Calculated properties

At the DD-RSH-CAM level, C2H8ClNOGe in P-1, no. 2 (at 3 GPa) shows a computed smallest direct gap of 7.727 eV. According to SevenNet-0 (machine-learned potential), VAl2Fe in Cccm (remark: doubtful: it relaxed to a cell whose proportions differ from the given one's by over 8%) has a transverse wave speed c_T in a polycrystalline solid of 2.838 km s⁻¹ and an elastic-constant Debye temperature T_D of 401.7 K. At the MACE-MPA-0 (machine-learned potential) level, Rb2LiInH6 in Fm-3m, no. 225 shows a lowest optical-branch frequency at the BZ center (negative for an imaginary mode) of 84.27 cm-1. At the r²SCAN+rVV10 level, V2CrFe in Fm-3m, no. 225 (+1.5% shear strain between [110] and [001]) shows a density of states within about 0.2 eV of the Fermi energy of 0.337 states/eV per atom and an average Fermi velocity of 3.410 10⁵ m/s. According to DFT-PBEsol, Zr2VNiGe2 in P-4m2 has a bulk modulus of 157 GPa. At the DFT-r2SCAN level, Mn3FeCo2Ni6 in Pmm2 (remark: doubtful: it relaxed to a cell whose proportions differ from the given one's by over 8%) shows a total magnetic moment per atom of 1.82 μB/atom. At the DFT-r2SCAN level, Sr2Zn3Al in P-6m2, no. 187 (-2% biaxial strain in the (11-20) plane) shows a volume of 24.8 Å³/atom. According to DFT (LDA), ZrTaNi2Si4 in P4mm has a computed band gap E_g of 0.00 eV. At the DFT-HSE06 level, HfZrTaNbSn2 in C2, no. 5 shows a computed band gap E_g of 0.00 eV. According to PET-OMat-S (machine-learned potential), Cd2HgSe2Te in Cm has a volume of 32.3 Å³/atom. According to PBEsol+DMFT, LaCrH6 in R-3m, no. 166 has a computed band gap E_g of 0.85 eV. At the DFT-r2SCAN level, Ag5Ga3 in C2/m shows a formation enthalpy of 0.04 eV per atom.